Compound; Space group; Theory; Remark; Surface energy [J/m2]
Tl₂S₃ (11-26) surface; R-3m; r²SCAN+rVV10; perhaps lowered by a distortion; 0.4
HgZn₃Se₄ (230) surface; Pmn2₁; r²SCAN; -; 0.3